hexagonal molybdenum diboride (space group #194); MACE-MPA-0 (machine-learned potential); G_Hill: 196.1 GPa; Young's modulus E in the Hill approximation: 493.1 GPa; single-crystal elastic constant C11: 605.3 GPa; single-crystal elastic constant C12: 171.6 GPa; single-crystal elastic constant C13: 215.4 GPa; single-crystal elastic constant C33: 637.7 GPa [observed: MoB2 (phase not stated): Young's modulus = 569 GPa]
monoclinic Zr2TiGeO8 (space group #8); GLLB-SC; calculated min. direct gap: 5.921 eV
monoclinic magnesium metasilicate (space group #8), under 2.5 GPa; r²SCAN; longest Si bond length in the first coordination shell: 1.841 Å; volumetric change: -5.114 %
tetragonal Na2TaNbO6 (space group #123); GGA-PBE; lattice parameter a: 3.975 Å; c: 7.950 Å; crystallographic density Dx: 5.496 g/cm3; average nearest-neighbor distance ⟨dNN⟩: 2.147 Å; minimum first-shell distance around Ta: 1.988 Å; longest Ta bond length in the first coordination shell: 1.994 Å
FeSi-type ruthenium monosilicide, under 4.5 GPa; GGA-PBE; lattice parameter a: 4.703 Å; crystallographic density Dx: 8.250 g/cm3; average nearest-neighbor distance ⟨dNN⟩: 2.385 Å; smallest separation between any ruthenium atom and another atom: 2.385 Å [observed: RuSi (B20, P213) at ambient pressure: a = 4.707 Å; RuSi (cubic, T^4, P213) at ambient pressure: density = 8.3 g/cm³]
rhombohedral In2Ga2P3As (space group #160), +1% uniaxial deformation along [0001]; r²SCAN; calculated min. direct gap: 0.545 eV
Al2NP (space group R3m), +2.4% biaxial strain in the (0001) plane; GGA-PBEsol; lattice parameter a: 3.528 Å; c: 17.24 Å; crystallographic density Dx: 2.652 g/cm3; average nearest-neighbor distance ⟨dNN⟩: 2.042 Å; minimum first-shell distance around P: 2.269 Å; longest P bond length in the first coordination shell: 2.345 Å
pyrite-type cobalt diselenide; GGA-PBE; DOS near EF (about ±0.4 eV): 0.721 states/eV per atom
rhombohedral Li2NbVF6 (space group #146); LDA (remark: doubtful); hole effective mass (harmonic mean over directions): 2.692 m_e
zinc-blende AlP (space group F-43m), +0.8% uniaxial strain along [110]; GGA-PBEsol; crystallographic density Dx: 2.346 g/cm3; average nearest-neighbor distance ⟨dNN⟩: 2.368 Å; minimum first-shell distance around Al: 2.368 Å; longest Al bond length in the first coordination shell: 2.373 Å; ⟨ε⊥⟩: -0.212 % [observed: unstrained AlP (zincblende, F-43m): density = 2.42 g/cm³ (298 K)]
Al5PAsSb3 (space group R3m); PET-OMat-S (machine-learned potential); bulk modulus K: 56 GPa
monoclinic SnGe3SeTe3 (space group #8), (001) in-plane biaxial strain of -2%; GGA-PBE; longest Te bond length in the first coordination shell: 3.263 Å; perpendicular strain ε⊥ along the (001) normal: 1.674 %
Ba2ZrSnO6 (space group P4/mmm), +1% uniaxial strain along [100], other dimensions held; GGA-PBEsol; strain energy: 1.125 meV per atom; uniaxial stress (+ tensile, − compressive): 2.869 GPa
BaCu2S2 (space group I4/mmm), -2% uniaxial strain along [100]; PBE+D3; lowest optical-branch frequency at the BZ center (negative for an imaginary mode): 71.97 1/cm
monoclinic Zn2GeP2Cl2 (space group #5); HSE06@PBE; calculated VBM–CBM gap: 1.46 eV
rutile magnesium fluoride, -0.8% uniaxial deformation along [110]; PBEsol+D3; conduction-band effective mass: 0.52 m_e
L12 Pt3Al; PET-OMat-S (machine-learned potential); energy per atom referenced to the P4/mbm structure: 7.96 meV per atom
rhombohedral HfCrCSi (space group #160); PET-OMat-S (machine-learned potential); bulk modulus K: 161 GPa
monoclinic CdZnSeTe (space group #6), (001) in-plane biaxial strain of +2%; PBEsol+D3; hole effective mass (harmonic mean over directions): 0.178 m_e
monoclinic In4AsP3 (space group #6); GGA-PBEsol (remark: doubtful: it includes the strain energy of another functional's geometry); E_rel (reference: Cm ordering, 42% unlike pairs): -0.857 meV per atom
trigonal WMoSe2Te2 (space group #156), (0001) in-plane biaxial strain of -1%; MS2; calculated min. direct gap: 1.215 eV
tetragonal Ca4CCl4 (space group #139); r²SCAN; conduction-band effective mass: 0.43 m_e
monoclinic Cs2Ge2Cl3Br3 (space group #8); GGA-PBE; conduction-band effective mass: 0.24 m_e
hexagonal Ta2CrN3 (space group #189); GGA-PBE; net magnetic moment μ: 0.25 μ_B/atom
rhombohedral MgZnSi2O6 (space group #146); MACE-MPA-0+D3(BJ) (machine-learned potential); G_Hill: 99.48 GPa; Young's modulus E in the Hill approximation: 255.4 GPa; single-crystal elastic constant C11: 415.4 GPa; single-crystal elastic constant C12: 151.1 GPa; single-crystal elastic constant C13: 87.14 GPa; single-crystal elastic constant C33: 321.0 GPa
Ta3NbS8, ultrathin sheet; r²SCAN (remark: without LO-TO splitting); ω_max(Γ): 398 1/cm
rhombohedral GaBAsP (space group #160); rev-vdW-DF2; hole effective mass (harmonic mean over directions): 0.212 m_e
trigonal In2GaN3 (space group #164), under biaxial strain of +2.25% in the (10-10) plane, other dimensions fixed; LDA; strain energy: 15.17 meV per atom; average of the two in-plane principal stresses (tension taken as positive): 9.198 GPa
rhombohedral Hf2Zr2C3N (space group #160), +1.5% uniaxial deformation along [0001]; MACE-MPA-0 (machine-learned potential); cell volume per atom: 12.7 Å³/atom
orthorhombic RhIr2NbO8 (space group #44); WC; DOS near EF (about ±0.4 eV): 0.346 states/eV per atom
trigonal HfNbTiN3 (space group #156); PET-OMat-S (machine-learned potential); cell volume per atom: 10.8 Å³/atom
21R-silicon carbide, +2.25% shear, axes [11-20] and [1-100]; GFN1-xTB (tight binding); conduction-band effective mass: 0.57 m_e [observed: unstrained SiC (α, P63mc): electron mass = 0.6 m_e (averaged effective mass)]